DFT results

| Formula | Space group | Functional | Remark | Result |
|---|---|---|---|---|
| Ga₄Zn₃Au₃ | No. 229 | r²SCAN+rVV10 | - | mean atomic volume 17.6 A^3/atom |
| 4H-SiC:Ga ([Ga] = 10^20 cm⁻³, growth temperature 2150 °C, anion share 1) | - | VASP (PBEsol) | in holes, at the solubility limit | log10 doping limit (cm⁻³) 19.19 |
| ScLu₂O₃Cl₃ | No. 12 | BEEF-vdW | - | mean atomic volume 18.8 A^3/atom |
| CrLiGeO₄ | No. 26 | r²SCAN+U | - | energy relative to competing phases 39 meV atom⁻¹ |